Calculated properties

We ran PBEsol on monoclinic Hg4S3Te (space group Cm, #8) and found that its average nearest-neighbor distance at the 4-coordinate Hg site is 2.625 Å.

When monoclinic PbHg5S3Se3 (space group Cm, #8) is calculated with r²SCAN, the average nearest-neighbor distance at the 4-coordinate Hg site is 2.648 Å.

We ran PBEsol on monoclinic HgMnTe2 (space group Cm, #8) and found that its average nearest-neighbor distance at the 4-coordinate Hg site is 2.805 Å.